DFT results

We ran r2SCAN on Ru (Fm-3m) (in biaxial tension in (111), equal strains in the plane, free along its normal) (remark: run without spin, though a magnetic state lies lower at the highest stress) and found that its mean in-plane true stress σ_∥ (biaxial ε = 0.8%) is 5.77 GPa and its mean in-plane true stress σ_∥ (biaxial ε = 2%) is 13.5 GPa.

When ZnO (P63mc) (wurtzite structure, in biaxial tension in (10-10), equal strains in the plane, free along its normal) is calculated with RPBE (remark: past the first instability in r2SCAN), the mean in-plane true stress σ_∥ (biaxial ε = 13%) is 15.5 GPa and the mean in-plane true stress σ_∥ (biaxial ε = 14%) is 11.5 GPa.

We ran PBEsol on PtAl₂ (platinum dialuminide) (Fm-3m) (fluorite structure, equibiaxial tensile strain in the (110) plane, relaxed along the plane normal) and found that its mean in-plane true stress σ_∥ (biaxial ε = 0.8%) is 1.42 GPa, its mean in-plane true stress σ_∥ (biaxial ε = 2%) is 3.00 GPa and its mean in-plane true stress σ_∥ (biaxial ε = 3%) is 3.90 GPa.

When SiC (F-43m) (in biaxial tension in (100), equal strains in the plane, free along its normal) is calculated with PBEsol, the mean in-plane true stress σ_∥ (biaxial ε = 12%) is 35.7 GPa, the mean in-plane true stress σ_∥ (biaxial ε = 14%) is 39.5 GPa, the mean in-plane true stress σ_∥ (biaxial ε = 16%) is 42.7 GPa, the mean in-plane true stress σ_∥ (biaxial ε = 18%) is 45.2 GPa, the mean in-plane true stress σ_∥ (biaxial ε = 20%) is 47.0 GPa and the mean in-plane true stress σ_∥ (biaxial ε = 22%) is 48.5 GPa.